DFT results

Cu3GeS4 (I-42m)
functional: HSE06 hybrid DFT
density of states within about 0.2 eV of the Fermi level: 0.524 states/eV per atom

Ti2CoAl3 (P4/mmm), on the lattice of Mn2CoAl3
functional: r2SCAN+SOC
density of states within about 0.2 eV of the Fermi level: 0.711 states/eV per atom

BaGeAs (P-6m2)
functional: HSE03
remark: doubtful
density of states within about 0.2 eV of the Fermi level: 0.358 states/eV per atom
mean Fermi velocity: 7.724 10⁵ m/s

SrLiO2 (P4/mmm)
functional: r2SCAN-L
density of states within about 0.2 eV of the Fermi level: 0.881 states/eV per atom
mean Fermi velocity: 2.279 10⁵ m/s

ordered Hf0.5Ti1.5Zn (P4mm)
functional: r2SCAN+SOC
density of states within about 0.2 eV of the Fermi level: 0.831 states/eV per atom

Zr2CoSi2 (C2/m), -3% uniaxial strain along [100], other dimensions held
functional: rev-vdW-DF2
density of states within about 0.2 eV of the Fermi level: 0.685 states/eV per atom

Ta4Cr3 (P6/mmm)
functional: AM05
density of states within about 0.2 eV of the Fermi level: 0.776 states/eV per atom

CuInSn (P6_3mc), on the lattice of AuInSn
functional: LDA (VWN)
density of states within about 0.2 eV of the Fermi level: 0.498 states/eV per atom

Rh7Ga (Fm-3m)
functional: DFT-LDA
remark: doubtful
density of states within about 0.2 eV of the Fermi level: 1.124 states/eV per atom

MgSe2 (I4/mcm)
functional: AM05
density of states within about 0.2 eV of the Fermi level: 0.093 states/eV per atom

Hf3Co4Zn (R-3m)
functional: HSE06 hybrid DFT
density of states within about 0.2 eV of the Fermi level: 0.488 states/eV per atom
spin polarisation near the Fermi level: -9.12 %
largest spin moment on one atom: 1.583 μB

TiNbSi2 (Pmc2_1)
functional: vdW-DF3-opt1
density of states within about 0.2 eV of the Fermi level: 0.569 states/eV per atom

ordered MoSn1.5Ge0.5 (Fmm2)
functional: r2SCAN meta-GGA
density of states within about 0.2 eV of the Fermi level: 0.376 states/eV per atom

TiCoSi (P6_3mc)
functional: HSEsol
density of states within about 0.2 eV of the Fermi level: 0.506 states/eV per atom

LiRu2B2 (P4/mbm)
functional: r2SCAN meta-GGA
density of states within about 0.2 eV of the Fermi level: 0.397 states/eV per atom

ordered GaP0.5Sb0.5 (P3m1), -1% uniaxial strain along [1-100]
functional: mBEEF
density of states within about 0.2 eV of the Fermi level: 0.024 states/eV per atom